Calculated properties

Ca3AlO (Pm-3m), -1% uniaxial strain along [110]
functional: r2SCAN
remark: doubtful: the k-mesh, or the interpolation on it, may be too coarse; without LO-TO splitting
highest Γ-point phonon frequency: 297 cm-1

GeCl4 (I-42m, tetragonal)
functional: LDA
remark: without LO-TO splitting
highest Γ-point phonon frequency: 431 cm-1

Cu4Si (Im-3m, cubic)
functional: PBEsol
remark: without LO-TO splitting
highest Γ-point phonon frequency: 425 cm-1

FeLaGe (I41md, tetragonal)
functional: PET-OMat-S (machine-learned potential)
remark: not the ground state; without LO-TO splitting
highest Γ-point phonon frequency: 235 cm-1